Formula, Space group, Functional, Result
CsZnMoF6, Imma, r2SCAN+U, effective density of valence states at 300 K 2.9e+20 per cm³; distance to the next valence band of its spin 0.01 eV; distance to the valence top of the other spin 1.32 eV
Rb2NaWF6, Fm-3m, r2SCAN+U, effective density of valence states at 300 K 2.1e+21 per cm³; distance to the next valence band of its spin 0.00 eV